DFT results

Task: estimate the r²SCAN result for an O atom (bonded to 1 Ga and 2 Zn; to 1 In, 1 Ga and 2 Zn without the defect; 3.02 Å from the defect) at an O vacancy (charge 0; the missing O was bonded to 1 Ga and 2 Zn; nearest metals Ga at 1.5 Å, Zn at 1.5 Å, Zn at 2.2 Å, Ga at 3.2 Å and Ga at 3.6 Å) in glassy InGaZnO4 (remark: such values missed their lab check; a learned potential made the glass; the sign means little, as η is near 1).
Answer: electric quadrupole coupling constant C_Q of the O-17 nucleus 3.49 MHz and electric-field-gradient (EFG) asymmetry η 0.93